DFT results

- ZrTiPd (space group Cmcm): PET-OMat-S (machine-learned potential) cell volume per atom 18.3 Å^3/atom
- ordered Sn<sub>0.6</sub>Ge<sub>0.2</sub>Si<sub>0.2</sub> (space group R3m): DFT-LDA (remark: without LO-TO splitting) highest-frequency Γ mode without LO–TO splitting 359 cm-1